Calculated properties

compound, symmetry, system, method, remark, result
Ir₃Ni, -, "(100) thin film, ~8 Å thick, outermost Ir replaced by Pt", HSE06, -, electronic DOS in a window of about ±0.2 eV centered on the Fermi energy 0.351 states/eV per atom; spin polarization around the Fermi energy 7.54 %; max. atomic spin moment ms 1.296 μ_B
Fe2AgS3, -, "(001) film, about 11 Å thick, with Te for the outermost S", PBEsol, doubtful, electronic DOS in a window of about ±0.2 eV centered on the Fermi energy 0.696 states/eV per atom; spin polarization around the Fermi energy 1.20 %; max. atomic spin moment ms 2.263 μ_B
Sr₂PdCuAs₂, "P6̄m2, hexagonal", -, r²SCAN-L, -, electronic DOS in a window of about ±0.2 eV centered on the Fermi energy 0.248 states/eV per atom
L12 TiPt₃, -, "(311) facet, thickness t = 5.9 Å", r2SCAN, -, electronic DOS in a window of about ±0.2 eV centered on the Fermi energy 0.740 states/eV per atom
Ca2Pt2Ge, Fdd2, "(100) surface, 7.3 Å film", optB88-vdW, -, electronic DOS in a window of about ±0.2 eV centered on the Fermi energy 0.604 states/eV per atom
PtCu₃, "P6₃/mmc, hexagonal", "(0001) facet, thickness t = 4.2 Å", HSE06, doubtful, electronic DOS in a window of about ±0.2 eV centered on the Fermi energy 0.330 states/eV per atom
CaCu₉Cd₂, "P4/mbm, tetragonal", "(100) facet, thickness t = 4.1 Å", r2SCAN, -, electronic DOS in a window of about ±0.2 eV centered on the Fermi energy 0.398 states/eV per atom
tetragonal yttrium disilicide, -, -, r2SCAN, -, electronic DOS in a window of about ±0.2 eV centered on the Fermi energy 0.404 states/eV per atom
LaTa₂Ru₃, "P4/mmm, tetragonal", "(110) facet, thickness t = 4.4 Å", r²SCAN+SOC, doubtful, electronic DOS in a window of about ±0.2 eV centered on the Fermi energy 0.760 states/eV per atom
Nb₄SnC₂P, "P6̄m2, hexagonal", "(112̄0) facet, thickness t = 6.5 Å", PBEsol, -, electronic DOS in a window of about ±0.2 eV centered on the Fermi energy 0.624 states/eV per atom
L1₂-ordered Pt₃Ag, -, "(311) facet, thickness t = 7.1 Å", r²SCAN+SOC, doubtful, electronic DOS in a window of about ±0.2 eV centered on the Fermi energy 1.085 states/eV per atom
Pd₃Te, -, "(110) thin film, thickness ≈ 14 Å", r2SCAN, -, electronic DOS in a window of about ±0.2 eV centered on the Fermi energy 0.395 states/eV per atom
Hf₂Zr₂NbN₅, "I4mm, tetragonal", "(110) facet, thickness t = 9.0 Å", PBEsol, -, electronic DOS in a window of about ±0.2 eV centered on the Fermi energy 0.310 states/eV per atom
Zr₈Au, "I4/mmm, tetragonal", "(100) facet, thickness t = 9.6 Å", LDA, -, electronic DOS in a window of about ±0.2 eV centered on the Fermi energy 1.362 states/eV per atom
NiTe (nickel(II) telluride), "R3m, rhombohedral", -, HSE06, -, electronic DOS in a window of about ±0.2 eV centered on the Fermi energy 0.362 states/eV per atom
ScHf3Te8, C2/m, "sheet, 2 layers", LDA, -, electronic DOS in a window of about ±0.2 eV centered on the Fermi energy 0.278 states/eV per atom